First-principles data

PBEsol on HSE06 bands with spin–orbit coupling predicts that InAlO₃ (space group R3m, #160) has an electron mobility at 300 K (mean over directions) of 315.8 cm²/(V s), an electron mobility at 300 K (in the basal plane) of 329.7 cm²/(V s), an electron mobility at 300 K (along c) of 288.0 cm²/(V s), an electron mobility at 300 K (in the strained plane, on average) of 308.9 cm²/(V s) and an electron mobility at 300 K (normal to the strained plane) of 329.7 cm²/(V s).

PBEsol on HSE06 bands with spin–orbit coupling predicts that LiRhS2 (space group P-3m1) has an electron mobility at 300 K (mean over directions) of 60.60 cm²/(V s), an electron mobility at 300 K (in the basal plane) of 71.63 cm²/(V s) and an electron mobility at 300 K (along c) of 38.52 cm²/(V s).

PBEsol on HSE06 bands with spin–orbit coupling gives Sc₂InAlN₄ (space group C2/m, #12) (-0.8% uniaxial strain along [100]) an electron mobility at 300 K (mean over directions) of 149.2 cm²/(V s), an electron mobility at 300 K (along the stress) of 131.6 cm²/(V s) and an electron mobility at 300 K (across the stress, on average) of 158.0 cm²/(V s).

PBEsol on HSE06 bands with spin–orbit coupling gives Ga₂AlSb₃ (space group P3m1, #156) an electron mobility at 300 K (mean over directions) of 19670 cm²/(V s), an electron mobility at 300 K (in the basal plane) of 20480 cm²/(V s) and an electron mobility at 300 K (along c) of 18050 cm²/(V s).